Simulation summary

## (010)-oriented monoclinic FeNb2O6 surface (C2/m, monoclinic), thickness t = 3.7 Å
hybrid DFT (HSE06) results
ionization potential: 5.8 eV

## (110)-oriented antifluorite Li2O surface, thickness t = 8.1 Å
hybrid DFT (HSE06) results
electron affinity: 1.1 eV

## cubic ScZrGa4 (F-43m, cubic), W_{Zr} center, 1 out of 4
DFT-LDA results
density of states within about 0.4 eV of the Fermi level: 0.387 states/eV per atom

## hexagonal V4AuCuC2 (P-6m2, hexagonal), neutral Vac_{V} center (site 2 of 2), 32 atoms per supercell, pure elements as reference
vdW-DF3-opt1 results
remark: doubtful: it includes the strain energy of another functional's geometry
formation energy: 3.9 eV

## monoclinic Cu8Ti2Pt (C2/m, monoclinic)
DFT (r2SCAN) results
mean distance from Ti to its 12 nearest neighbours: 2.635 Å
mean distance from Pt to its 12 nearest neighbours: 2.618 Å

## NbAu2 (P6/mmm)
PBEsol+SOC results
density of states within about 0.4 eV of the Fermi level: 0.384 states/eV per atom

## tetragonal Mg5IrPt4 (P4/mmm, tetragonal), neutral V_{Ir} center, 40 atoms per supercell, pure elements as reference
mBEEF results
remark: doubtful: it includes the strain energy of another functional's geometry
formation energy: 0.5 eV

## monoclinic Ti3B4 (C2/m, monoclinic), Sn_{Ti} center (7-fold site), 1 out of 15
hybrid DFT (HSE06) results
substitution energy: 4.0 eV

## Rh5GaS8 (F222), N substituting for S (next to 1 Ga and 3 Rh), 1 in 16
DFT (r2SCAN) results
substitution energy: 2.6 eV

## tetragonal Ca2HFBr2 (P-4m2, tetragonal)
PBE0 results
calculated band gap: 6.1 eV

## orthorhombic HfTiCrSi2 (Cmmm, orthorhombic)
hybrid DFT (HSE06) results
formation energy: -0.5 eV per atom

## orthorhombic NiP2 (Pnnm, orthorhombic), Pt_{Ni} center, 1 out of 8
DFT (PBEsol) results
substitution energy: -0.5 eV

## orthorhombic Rb2PbTe2 (Ibam, orthorhombic), neutral V_{Te} center, 30 atoms per supercell, pure elements as reference
hybrid DFT (HSE06) results
remark: doubtful: it includes the strain energy of another functional's geometry
formation energy: 2.3 eV

## Ir3Co (R-3m), (11-20) surface, 8.0 Å film
DFT (PBEsol) results
work function: 4.9 eV

## MnSnSb2O8 (Cmmm), (010) surface, 10.2 Å film
DFT (r2SCAN) results
remark: not the ground state
mean distance to the nearest neighbour: 2.008 Å
distance between the film's outermost nuclei: 9.509 Å
shortest distance between two atoms: 1.945 Å

## (100)-oriented CaGeO3 perovskite surface (Pnma, orthorhombic), thickness t = 5.3 Å
vdW-DF3-opt2 results
calculated smallest direct gap: 2.293 eV

## monoclinic La3Zn8In3 (C2/m, monoclinic), neutral La_{In} center (8-fold site), 28-atom host supercell
r²SCAN+D3(BJ) results
density of states within about 0.4 eV of the Fermi level: 0.511 states/eV per atom

## tetragonal RuIr3 (I4/mmm, tetragonal), Fe_{Ir} center (site 2 of 2), 1 out of 24
DFT (r2SCAN) results
lattice constant a: 3.822 Å
lattice constant c: 7.649 Å
mean distance from the doped site to its 12 nearest neighbours: 2.700 Å
change in volume per atom: -0.317 %

## Sc3Pt2Au (P4/mmm), neutral Pt-on-Au antisite, 24-atom cell, from the pure elements
hybrid DFT (HSE06) results
remark: doubtful: it includes the strain energy of another functional's geometry
formation energy: -0.9 eV

## FeCoNi4 (Pmm2), (110) surface, 4.0 Å film
r²SCAN+rVV10 results
work function: 5.0 eV

## hexagonal NbTe2 (P-6m2, hexagonal), two-dimensional structure, 2-layer-thick film
DFT-LDA results
density of states within about 0.2 eV of the Fermi level: 1.021 states/eV per atom

## CaIrZn2 (Cmcm)
DFT-LDA results
formation energy: -0.3 eV per atom

## wurtzite-derived Mg2SbN3 (Cmc21)
DFT (PBEsol) results
volume: 14 Å³ per atom

## HfCoSi2 (Cmcm), (001) surface, 7.8 Å film
DFT (PBEsol) results
density of states within about 0.2 eV of the Fermi level: 0.533 states/eV per atom